Simulation summary

DFT-LDA gives a (11-20)-oriented ordered Si0.5Ge0.5 surface (space group R-3m, #166) (4.0-Å-thick slab passivated with hydrogen) (remark: doubtful: it includes the strain energy of another functional's geometry) a surface energy relative to the bulk and H2 molecules of 0.096 J/m². GGA-PBEsol predicts that a neutral W-on-Hf antisite defect (W_Hf) (site 2 of 2) in Hf3W3C5 (space group Cm, #8) (33-atom host supercell) has a density of states within about 0.4 eV of the Fermi level of 0.356 states/eV per atom. PBE+D3(BJ) predicts that a sheet of TiSnS4 (space group P2/m) (1 layer) has a density of states within about 0.2 eV of the Fermi level of 0.119 states/eV per atom. GGA-PBE predicts that a two-dimensional (2D) nanosheet of Sn3S2Se4 has an ionization energy of 6.1 eV. r2SCAN+D4 gives a (010)-oriented In2AlP2Sb surface (space group Imm2, #44) (t_film = 4.3 Å) an ionization energy of 4.7 eV. DFT-LDA gives Ag substituting for Li (Ag_Li) in LiRuGa2 (space group Fm-3m, #225) (sublattice concentration 1/8) (remark: doubtful: it includes the strain energy of another functional's geometry) a substitution energy of 1.1 eV. r²SCAN predicts that ordered Zr0.25Ti0.75Si (space group Pmmm, #47) has a density of states within about 0.4 eV of the Fermi level of 0.511 states/eV per atom. GGA-PBEsol gives a (0001)-oriented BaPb3 surface (space group R-3m, #166) (t_film = 5.7 Å) a density of states within about 0.2 eV of the Fermi level of 0.463 states/eV per atom.